Simulation summary

When WMo2S2Se4 (Cm) is calculated with TASK, the hole effective mass (harmonic mean over directions) is 0.798 m_0. When Cu₂Si (P6̄2m) is calculated with DFT-PBEsol, the atomic volume is 11.9 Å3/atom. We ran PET-OMat-S (machine-learned potential) on Ca₄ZnAl (P4/mmm) and found that its atomic volume is 30.7 Å3/atom. When CaLaPTe (R3m) is calculated with LAK (remark: doubtful: it includes the strain energy of another functional's geometry), the E_f is -1.73 eV/atom. We ran WC on LaY₅Mo₂O₁₂ (P1) (remark: doubtful: it includes the strain energy of another functional's geometry) and found that its mixing enthalpy with respect to R3̄ Y₃MoO₆ and R3̄ La₃MoO₆ is 6.369 meV/atom. When Sc2AlN3 (Immm) (-1.5% uniaxial strain along [001]) is calculated with DFT-HSE06, the calculated bandgap is 1.59 eV. As measured, unstrained Co2MnGa (L21, Fm-3m) has an ordered moment of 3 μB (for Mn). We ran optB86b-vdW on full-Heusler Co₂MnGa (ε_[110] = +0.8%, uniaxial) and found that its near-Fermi-level density of states (DOS, window half-width ≈ 0.2 eV) is 0.585 states/eV per atom, its average Fermi velocity is 1.847 10⁵ m/s, its electron spin polarization in an energy window around E_F is 73.30 % and its highest spin moment of any atom is 2.690 Bohr magnetons. We ran AM05 on PtPb3SeTe3 (R3m) (remark: doubtful: it includes the strain energy of another functional's geometry) and found that its E_f is -0.29 eV/atom. When PbHg2ZnS4 (Pmm2) is calculated with DFT-r2SCAN, the atomic volume is 25.9 Å3/atom. We ran LAK on Sn₃GeRuP₄ (P1) and found that its hole effective mass (harmonic mean over directions) is 1.305 m_0. We ran DFT-r2SCAN on AuIn (P63/mmc) and found that its ab-plane ρ × λ is 9.390 10⁻¹⁶ Ω m² and its ρλ product along [001] is 9.445 10⁻¹⁶ Ω m². When Ca4Pt2FeNiN2 (I4/mmm) (-0.8% biaxial strain in the (001) plane) is calculated with MACE-MPA-0 (machine-learned potential), the atomic volume is 17.3 Å3/atom.